First-principles data

We ran PBE on LiSc₃ (Pm3̄m) (remark: doubtful) and found that its density of states within about 0.4 eV of the Fermi energy is 1.886 states/eV per atom.

When Ta substituting for Sn in Pb2SnO4 (P42/mbc) (1 in 4) is calculated with PBEsol, the computed largest Eg near the Fermi energy is 1.831 eV and the computed HOMO-LUMO gap is 0.000 eV.

When neutral Seᵢ in sudovikovite (PtSe₂) (+2.4% biaxial strain in the (0001) plane, 27-atom supercell) is calculated with rev-vdW-DF2, the maximum change in position of a host atom is 1.461 Å.

We ran r²SCAN+D3(BJ) on neutral Sn_Se (next to 3 Sn) in SnPtSe₄ (P3̄m1) (supercell size: 24 atoms) and found that its avg. 1NN radial relaxation around the defect (+ outward, − inward) is 0.003 Å and its maximum change in position of a host atom is 0.067 Å.

We ran PBEsol on Pt3CuAl4 (R3) and found that its density of states within about 0.4 eV of the Fermi energy is 0.214 states/eV per atom, its G_VRH is 65.27 GPa, its Hill Young's modulus EH is 174.9 GPa, its stiffness matrix element C11 is 274.9 GPa, its stiffness matrix element C12 is 144.9 GPa and its stiffness matrix element C13 is 133.2 GPa.

We ran r²SCAN+rVV10 on a two-dimensional crystal of Hf₂TeSe₃ (P3̄m1) (2 layers thick) and found that its E_vac − E_VBM is 5.29 eV.

We ran LDA on Sb_Se in Mg₄P₂Se (P4/mmm) (1 out of 4) and found that its a-axis lattice constant is 5.300 Å, its unit-cell parameter c is 5.249 Å, its average distance from the dopant site to its 6 nearest neighbors is 2.745 Å and its per-atom volume change ΔV/V0 is 2.337 %.

When Nb₂W₂Mo (Cm) is calculated with vdW-DF-C09, the density of states within about 0.4 eV of the Fermi energy is 0.554 states/eV per atom.